Crystal, Symmetry, Case, Method, Remark, Result
MoAu3Ni, C2/c, on the lattice of MoPt3Ni, r2SCAN, -, calculated energy gap 0.0 eV
tetragonal Al4CN2Se, #121, -, r2SCAN, -, heat of formation -0.9 eV/atom
Ni6CuAgGa4, I4/mmm, +1% biaxial strain in the (100) plane, HSE06, -, density of states within about 0.4 eV of the Fermi energy 0.328 states/eV per atom; E(ε) − E(0) 2.035 meV/atom; average in-plane stress (tensile positive) 2.468 GPa
hexagonal Cs2NaP, #194, -, r2SCAN, -, heat of formation -0.4 eV/atom
hematophanite (Pb4Fe3O8Cl), -, -, r2SCAN, -, magnetic moment per atom 0.9 μB per atom
trigonal InAl5P3Sb3, #156, -, PET-OMat-S (machine-learned potential), -, average volume per atom 26 Å³/atom
tetragonal Zr2Pd2InP, #122, +2.25% biaxial strain in the (100) plane, LDA, -, E(ε) − E(0) 10.85 meV/atom; average in-plane stress (tensile positive) 4.248 GPa
Zr2VS4Se2, P3m1, -, rev-vdW-DF2, -, magnetic moment per atom 0.1 μB per atom
TmMn2Ge2, I4/mmm, -1.5% biaxial strain in the (110) plane, HSE03, -, magnetic moment per atom 1.8 μB per atom
trigonal Ba2CaScTi2O9, #164, -, HSEsol, -, calculated energy gap 0.0 eV
rhombohedral VPbO2, #166, -, LDA, doubtful: it includes the strain energy of another functional's geometry, heat of formation -1.9 eV/atom
La2FeTiSe6, Fm-3m, -, r2SCAN, doubtful, magnetic moment per atom 0.4 μB per atom
Ag2ScAlSTe3, P1, -, MACE-MPA-0 (machine-learned potential), -, average volume per atom 31 Å³/atom
rhombohedral Sc4AuAg2Al, #166, -, r2SCAN, -, elastic stiffness constant C33 172.7 GPa; elastic stiffness constant C44 34.06 GPa; ν (Hill average) 0.327; polycrystalline P-wave velocity 4.672 km/s; aggregate shear-wave velocity VS 2.371 km/s; θD from the mean sound velocity 292.9 K
monoclinic In3Ga4SbAs6, #8, -1% biaxial strain in the (001) plane, PET-OMat-S (machine-learned potential), -, E(ε) − E(0) 1.869 meV/atom; average in-plane stress (tensile positive) -1.112 GPa
LaCoO3, Imma, at 6 GPa, WC, -, density of states within about 0.2 eV of the Fermi energy 0.723 states/eV per atom; spin polarization near the Fermi level -64.07 %; max. atomic spin moment ms 0.977 Bohr magnetons
trigonal Hg2Zn4SeTe5, #156, -, vdW-DF-C09, -, heat of formation -0.2 eV/atom
rhombohedral In6AlP5Sb2, #160, -1.2% biaxial strain in the (0001) plane, MS-B86bl, -, E(ε) − E(0) 3.202 meV/atom; average in-plane stress (tensile positive) -1.511 GPa
monoclinic Cu2AgAsSeS3, #8, -, MACE-MPA-0 (machine-learned potential), without LO-TO splitting, highest phonon wavenumber at q = 0 (without LO–TO splitting) 289 cm-1
tetragonal Ag4Cu3Al, #139, -, LAK, doubtful: it includes the strain energy of another functional's geometry, heat of formation 0.1 eV/atom
rhombohedral scandium sesquioxide, #148, -, rigid-ion Morse (force field), -, relative energy vs. the C2/m polymorph 12.51 meV/atom
Mg2Al2O5, P63/mmc, -, HSE06, -, strong-absorption onset (α = 10 μm⁻¹) 6.188 eV; R at 589 nm 6.237 %; real refractive index (589 nm) 1.666; extinction coefficient at 589 nm 0.000; real refractive index (193 nm) 1.905; extinction coefficient at 193 nm 0.185
triclinic C8H5ClN4, #2, at 4.5 GPa, rVV10, without LO-TO splitting, highest phonon wavenumber at q = 0 (without LO–TO splitting) 3182 cm-1
orthorhombic SrGe2Te3, #71, -, PBEsol, -, lowest ω_opt(Γ) (< 0 if imaginary) -95.08 cm-1
hexagonal InNi5, #189, -, r2SCAN, -, magnetic moment per atom 0.4 μB per atom
Sr3MgFe2O9, P-3m1, "-4.5% biaxial strain in the (0001) plane, other dimensions held", HSE06, -, calculated smallest direct gap 2.150 eV; max. atomic spin moment ms 2.627 Bohr magnetons
cubic Co4CuIn, #216, -, HSE06, doubtful: it includes the strain energy of another functional's geometry, heat of formation 0.1 eV/atom
Ca2ScNbO6, Fm-3m, -, PBEsol, -, heat of formation -3.1 eV/atom
orthorhombic CaAgZnSi2, #22, I-4m2 order, r2SCAN+SOC, -, density of states within about 0.4 eV of the Fermi energy 0.191 states/eV per atom
NaZnGa2, Cmcm, -, PBEsol, -, heat of formation -0.1 eV/atom
tetragonal Mg2GdCu, #139, on the lattice of Mg2GdAg, HSE06, -, bulk elastic modulus 36 GPa
monoclinic MnGeI4, #12, -, LDA, -, Voigt–Reuss–Hill shear modulus 11.02 GPa; Young's modulus E in the Hill approximation 28.07 GPa; max. atomic spin moment ms 4.681 Bohr magnetons; ν (Hill average) 0.273